Simulation summary

Ag2CdS2Se2Si [No. 42] was studied in r2SCAN+SOC (remark: doubtful: it includes the strain energy of another functional's geometry), where its ΔH_f equals -0.50 eV per atom.